r2SCAN+rVV10 shifted to the HSE06 gap predicts that C13H14FIN2 (P-1) has a refractive index at long wavelengths of 1.80, an electronic permittivity of 3.23, a refractive index at 589 nm of 1.85, a birefringence at long wavelengths of 0.379, a birefringence at 589 nm of 0.431 and a Abbe number of 22. r2SCAN+U shifted to the HSE06 gap gives the iron indium oxide Fe17InO24 (Imm2) a refractive index at long wavelengths of 2.42, an electronic permittivity of 5.84, a refractive index at 589 nm of 2.20, a birefringence at long wavelengths of 0.130, a birefringence at 589 nm of 0.218 and an onset of direct absorption at 1 per μm of 1.37 eV. r2SCAN meta-GGA predicts that LuCoGe2 (Cmcm) has a unscreened plasma energy of free electrons of 4.85 eV, a least unscreened plasma energy over polarisations of 2.80 eV, a lowest plasmon of 17.21 eV, a sunlight absorbed by an opaque piece of 47 %, a daylight through a 10 nm film of 37 % and a width of hyperbolic range of 0.00 eV. r2SCAN meta-GGA gives the iron aluminum silicide Fe3Al2Si (P-3m1) a nearest neighbours (Fe–Si) of 2.41 Å and a nearest neighbours (Fe–Al) of 2.42 Å. r2SCAN+rVV10 gives ordered Mg0.25Cd0.75Cl2 (R-3m) an electrons per atom (filled shells, Cd 4d) of 10, a band centre from the valence band top (filled shells, Cd 4d) of -6.43 eV, an electrons per atom (filled shells, Cl 3p) of 5.7 and a band centre from the valence band top (filled shells, Cl 3p) of -1.47 eV. r2SCAN meta-GGA gives the La-Ni compound La2Ni (C2/m) (remark: metallic, and in good metals electrons carry most of the heat) a bulk over shear modulus of 2.73, a longitudinal sound speed of 2.73 km/s, a transverse sound speed of 1.35 km/s, a mean sound speed of 1.52 km/s, a Debye temperature of 148 K and a minimum lattice thermal conductivity of 0.33 W/(m K). r2SCAN meta-GGA gives the sodium copper fluoride Na2Cu2F5 (C2/m) a nearest neighbours (Cu–F) of 1.90 Å and a nearest neighbours (Na–F) of 2.22 Å. r2SCAN+SOC gives the lithium bismuth niobium oxide LiBi4Nb3O14 (C2/c) a valence spin splitting of 0.00 meV, a valence spin splitting coefficient α of 0.00 eV Å, a conduction spin splitting of 0.00 meV and a conduction spin splitting coefficient α of 0.00 eV Å. r2SCAN meta-GGA gives the lanthanum cobalt nickel silicide La2CoNiSi4 (Amm2) a net magnetic moment of 0.00 μB per atom. r2SCAN+rVV10 gives RbLiPb2Br6 (R3) an electron density of states mass of 2.6 m_e, an effective density of conduction states at 300 K of 1e+20 per cm³, a distance to the next conduction band of 0.09 eV, a hole mass of 0.69 m_e, a hole density of states mass of 0.65 m_e and an effective density of valence states at 300 K of 1.3e+19 per cm³. r2SCAN meta-GGA gives the Sc-Zn compound Sc6Zn5 (Immm) a states at the Fermi level of 0.88 per eV per atom. r2SCAN meta-GGA predicts that the indium tin sulfide In10SnS14 (Pm) has a hole mass (along b) of 1.3 m_e, a hole mass (at 4° from the normal to the bc plane) of 2.8 m_e and a hole mass (at 4° from c) of 5.1 m_e.